Computed values

formula	space group	system	method	remark	result
F transfer from adsorbed SiCl2F to the Mo/Si-terminated tetragonal MoSi2(110) surface to give SiCl2* and F*	-	-	rev-vdW-DF2	not checked against measurements	ΔE_rxn (species adsorbed separately) 0.71 eV
diamond-cubic germanium	-	Au at an interstitial site (Au_i), charge state +1, free-carrier scattering neglected, defect concentration 1 × 10²⁰ cm⁻³	r2SCAN + T-matrix and Boltzmann transport	this method missed its lab check on dopants that give free carriers; rough, as an atom is too loosely held to be harmonic	relative reduction in κ_ph (300 K) 58 %; increase in thermal resistivity at room temperature 23 m K/kW
amorphous Al2O3/amorphous In3GaZn2O8 heterostructure	-	In atom (bonded to 5 O at 2.05 to 2.18 Å; 2.5 Å from the defect's centre; 5.0 Å into the amorphous In3GaZn2O8 from the interface) at an O vacancy with added F (charge +1; 2.6 Å into the amorphous In3GaZn2O8 from the interface) in a stack	r2SCAN ΔSCF on HSE06 geometries	atoms' shifts narrowly missed their lab check; one small model of the interface	In 3d CLS vs. the same atom with the defect absent 0.43 eV
(101) face of alpha-cristobalite SiO2 carrying 4.9 hydroxyls per square nanometre as single silanols	-	O atom (in C10H12HfLaO3; bonded to H, Hf and La) of the adsorbed product of the step Hf-O-H* + LaCp3 → Hf-O-La(C5H5)2* + CpH (earlier: HfCl4 binds at O-H and loses Cl as HCl, then H2O replaces the grafted group's Cl with OH, releasing HCl (three times)), adsorption density 0.61 nm⁻²	r2SCAN ΔSCF on r2SCAN+rVV10 geometries	not checked against measurements; the product may have lower forms	O 1s binding energy shift relative to O bonded to 2 H in gas-phase H2O -1.71 eV; O 1s BE shift, initial-state part (reference: O bonded to 2 H in gas-phase H2O) 0.93 eV; screening term in ΔE_B(O 1s) relative to O bound to 2 H in H2O(g) -2.64 eV
zinc-blende gallium arsenide	#216	F-on-As substitution (F_As), charge state +2	r2SCAN meta-GGA	-	q_Bader(Ga) averaged over 2 atoms 2.1 Å from the defect center 0.87 e; q_Bader(Ga) averaged over 2 atoms 3.5 Å from the defect center 0.64 e; q_Bader(As) averaged over 4 atoms 3.5 Å from the defect center -0.66 e; q_Bader(As) for one atom 3.9 Å from the defect center -0.66 e; q_Bader(As) for one atom 4.0 Å from the defect center -0.66 e; q_Bader(Ga) averaged over 2 atoms 4.1 Å from the defect center 0.67 e
6-cation-layer unsupported (112) slab of anatase TiO2 (space group I41/amd)	-	29 Å² surface cell, 1 × (one O swapped for 2 F) on each of the top and bottom faces	one-shot HSE06 on r2SCAN+rVV10 orbitals and geometries	not checked against measurements; one-shot gaps come out too wide in this compound; the k-mesh can miss a band edge	EA (bulk band edge, mean of both faces) 5.42 eV
reaction ScCp2* + AlH(CH3)2Cl* → ScHCp2* + Al(CH3)2Cl* on Al/Sc-terminated Al3Sc(111)	-	-	r2SCAN+rVV10//rev-vdW-DF2	this method puts whole depositions too far uphill	ΔE_rxn (species adsorbed separately) -0.20 eV
C2H2/t-WSi2(112) (Si-terminated)	-	-	r2SCAN+rVV10//rev-vdW-DF2	the same calculation in rev-vdW-DF2 missed its lab check	E_ads (negative if bound) -2.56 eV; formation energy (reference species: CH4(g), H2(g)) 2.35 eV
La-for-Mo substitution in a freestanding 2H-phase MoS2 monolayer	-	-	r2SCAN+rVV10	such values missed their lab check	(+/0) donor level above the valence band -0.08 eV; (+/0) donor level below the conduction band 1.85 eV; vacuum-aligned ε(+1/0) -6.24 eV; (0/−) acceptor level above the valence band 0.84 eV; (0/−) acceptor level below the conduction band 0.93 eV; vacuum-aligned ε(0/-1) -5.32 eV
acetylacetonate adsorbed on Ru(10-11)	-	1.59 nm² cell, acac: acetylacetonate	rev-vdW-DF2	-	work function at a coverage of 2.5 per nm² 3.64 eV; average Bader charge per adsorbate at a coverage of 2.5 nm⁻² -1.03 e; work function at a coverage of 3.2 per nm² 3.19 eV; average Bader charge per adsorbate at a coverage of 3.2 nm⁻² -0.84 e; work function at a coverage of 3.8 per nm² 2.92 eV; average Bader charge per adsorbate at a coverage of 3.8 nm⁻² -0.77 e
AlN(0001), with NH2 on three in four of the top Al atoms and NH3 on the rest	-	reaction N-H* + Si(nPr)(OMe)3 → N-Si(nPr)(OMe)2* + MeOH (Si(nPr)(OMe)3 = trimethoxy(propyl)silane), 1.00 nm² cell, gas at 10 Pa	transition-state theory on r2SCAN+rVV10	this method missed its lab check on sticking probabilities; a higher saddle may lie on the way; the polar slab has an unscreened field	Arrhenius activation energy E_a with the adsorbed state as initial state, T = 250 °C 1.59 eV; log10 of the attempt frequency for reaction from the adsorbed state in s⁻¹ at 250 °C 9.6; log10 of the forward rate constant from the adsorbed state (s⁻¹) at 250 °C -5.8; log10 of the back-reaction rate constant in s⁻¹ at 250 °C 6.6; base-10 logarithm of the reactive sticking coefficient, 250 °C -17.0
a free-standing (110) film of 4 cation layers cut from tetragonal (P42/nmc) Hf0.5Zr0.5O2	-	indexed on a 3.6 × 3.6 × 5.2 Å cell, Hf and Zr in alternate planes, with 2 H2O taken up on each face per 26 Å² cell	r2SCAN on r2SCAN+rVV10 geometries	not checked against measurements; sensitive to the arrangement of H	absolute difference in E_vac between the top and bottom surfaces 0.00 eV
amorphous In-Zn oxide (In:Zn = 1:2)	-	Zn atom (bonded to 3 O and 1 H; to 4 O without the defect; 1.69 Å from the defect) at an O vacancy holding one H (charge -1; as H on metal; the missing O was bonded to 1 In and 3 Zn; nearest metals In at 1.9 Å, Zn at 1.9 Å, Zn at 2.3 Å, Zn at 2.4 Å and Zn at 3.6 Å)	r2SCAN meta-GGA	such values missed their lab check; a learned potential made the glass; it may ionize in a larger cell; metals trap two of the electrons, and in HSE06 such forms are almost never as stable as charge +1	nuclear quadrupole coupling constant C_Q of ⁶⁷Zn 11.3 MHz; quadrupolar asymmetry parameter η_Q 0.46
non-crystalline In-Zn oxide of metal composition In:Zn = 1:3	-	Zn atom (bonded to 4 O; 2.41 Å from the defect) at interstitial H (charge +1; as a hydroxyl; nearest metals Zn at 2.1 Å, Zn at 2.4 Å, In at 2.6 Å, In at 2.7 Å and Zn at 2.7 Å)	HSE06 on r2SCAN geometries	such values missed their lab check; a learned potential made the glass; includes a lasting rearrangement of the glass	nuclear quadrupole coupling constant C_Q of ⁶⁷Zn 14.5 MHz
an isolated pair of neutral Na and Cs atoms	-	lowest electronic state found, relative to the separate atoms	scalar-relativistic MP2	not checked against measurements	pair potential V(r) at r = 1.2 Å 53.00 eV; pair potential V(r) at r = 1.3 Å 38.39 eV; pair potential V(r) at r = 1.4 Å 28.07 eV; pair potential V(r) at r = 1.5 Å 20.53 eV; pair potential V(r) at r = 1.6 Å 14.96 eV; pair potential V(r) at r = 1.8 Å 7.920 eV
isolated system of one neutral silicon atom and one neutral lanthanum atom	-	La → Si (at rest), vs. E_lab, classical scattering on the repulsive part of V(r), lowest state found	scalar-relativistic r2SCAN	not checked against measurements	S_n at 595 eV 756 eV Å²; S_n at 1784 eV 1300 eV Å²; S_n at 5946 eV 2120 eV Å²; S_n at 17838 eV 3030 eV Å²
Si4O5N2 in the amorphous state	-	one H2 molecule, bottleneck of one cell, ring = 7 Si + 1 N + 6 O, d(bottleneck center–nearest atom) = 1.79 Å in the unperturbed host, guest–host d_min = 2.20 Å for H···O	r2SCAN+rVV10	a learned potential made the glass	jump length across the barrier 7.2 Å; maximum displacement of any glass atom between the initial and final states of the hop 0.1 Å; migration energy E_m for that individual jump from its shallower side, computed with coarser settings 0.84 eV; diffusion barrier of that individual hop from its more stable site, with coarser settings 0.97 eV
non-crystalline In-Ga oxide of metal composition In:Ga = 1:2	-	Ga atom (bonded to 4 O; 3.87 Å from the defect) at an O vacancy holding one H (charge -1; as H on metal; the missing O was bonded to 2 In and 2 Ga; nearest metals Ga at 1.9 Å, Ga at 2.4 Å, In at 2.5 Å, In at 2.6 Å and In at 2.7 Å)	LAK on r2SCAN geometries	such values missed their lab check; a learned potential made the glass; metals trap two of the electrons, and in HSE06 such forms are almost never as stable as charge +1	⁷¹Ga NMR quadrupolar coupling parameter C_Q 15.4 MHz
polar o-ZrO2 with 6.25% of the cations replaced by Gd and 1.56% of the O sites left vacant as compensation	-	Zr30Gd2O63 SQS (one configuration), (111) film, in-plane strain +2% biaxial, single domain, long axis labelled 1, polarization axis labelled 3 with its sense taken from the fluorite parent	DFT (PBEsol)	not checked against measurements; functionals disagree widely	effective piezoelectric coefficient d33,f of a clamped film along the film normal 3.19 pm/V
non-crystalline In-Ga oxide of metal composition In:Ga = 1:1	-	O atom (neighbours Ga at 2.02 Å (which has 5 O), In at 2.07 Å (5 O), In at 2.10 Å (5 O)), non-defective cell, melt-quench realization 1, spectrum broadened by 1 eV, photon energies calibrated using the experimental ZnO peak	LAK with a full core hole on r2SCAN geometries	such values missed their lab check; a learned potential made the glass	oxygen K-edge XAS onset (0.25 Mb cross-section threshold) 530.83 eV; spectral centroid E_c of the oxygen K-edge absorption in the range 528 to 548 eV 538.43 eV; O K-edge XAS peak position (1st of 4 peaks) 533.2 eV; photon energy of O K-edge absorption peak 2 of 4 535.2 eV; O K-edge absorption peak energy (3rd of 4 peaks) 537.6 eV; photon energy of the 4th of 4 absorption maxima at the oxygen K edge 542.3 eV
Σ5 (310)[001] symmetric tilt coincidence-site-lattice boundary in CsCl-type RhAl with Rh occupying the Al site	-	interface area per antisite atom A = 0.84 nm²	DFT (PBEsol)	not checked against measurements	E_seg(free surface) − E_seg(interface) per antisite atom in the Rice-Wang model, with E_seg negative if bound and the most stable site on either fracture surface 0.27 eV
rutile TiO2 with 1 Al for Ti and 1 Ta for Ti in 8 formula units	-	lowest arrangement found, (110) film at +2% biaxial strain, space group P1, the ideal rutile cell's axes a ≤ b, single domain at 0 K and fixed strain	DFT (PBEsol)	the same calculation in r2SCAN+rVV10 missed its lab check; for one orientation of the dopants; seems to include a switch that may be irreversible; the cell is polar, so this may be a frozen ferroelectric's response; undoped rutile TiO2 comes out much too soft	effective out-of-plane k value over ±1 MV/cm 179; induced out-of-plane polarisation at a field of 1 MV/cm, in the stiffer sense 9.29 μC/cm²; electrostatic energy density stored at 1 MV/cm in the dielectrically stiffer direction along the film normal 4.35 J/cm³
free-standing HfO2 slab (parent phase: antipolar orthorhombic Pbca, orientation: (100), cation layers: 6)	-	uncapped and unpassivated, modeled in a 1×2 cell, hkl referred to a 10.0 × 5.2 × 5.0 Å unit cell	r2SCAN+rVV10	not checked against measurements	surface energy (mean of both faces) 2.37 J/m^2; relative energy ΔE referenced to monoclinic P21/c bulk 671.8 meV per cation; polymorph energy of the bulk from which the slab was cut, measured from the monoclinic (P21/c) bulk 24.0 meV per cation; absolute difference in E_vac between the top and bottom surfaces 0.01 eV
gas-phase reaction Zn(C2H5)(hfac) → ZnH(hfac) + C2H4	-	hfac: hexafluoroacetylacetonate	transition-state theory on PBE0-D3(BJ) with Lindemann falloff	the same calculation in ωB97M-V missed its lab check on main-group rates	log10 of the pressure-dependent rate constant in s⁻¹ at 300 °C and 100 Pa of N2 -5.4